Simulation summary

## Rb3AgSi4 (010) (Pmmn)
RPBE results
remark: relaxed again to a volume 9% larger than its try's
CO adsorption energy (RPBE): -0.26 eV

## TiNb3S6 (P6322), (0001) surface
RPBE results
CO adsorption energy (RPBE): -1.36 eV

## Ruddlesden-Popper Sr3Mo2O7 (001)
RPBE results
CO adsorption energy (RPBE): -0.273 eV

## Hf2Mo2C3 (10-17) (R-3m)
RPBE results
CO adsorption energy (RPBE): -1.29 eV

## tetragonal PdS, slab: large
RPBE results
CO adsorption energy (RPBE): -1.018 eV

## Ta4Nb2C5 (10-1) (C2/m)
RPBE results
CO adsorption energy (RPBE): -1.571 eV

## Pd6SnSb (P4/mmm), (201) surface
RPBE results
CO adsorption energy (RPBE): -1.14 eV

## HfGeSe (P4/nmm), (001) surface
RPBE results
CO adsorption energy (RPBE): -0.206 eV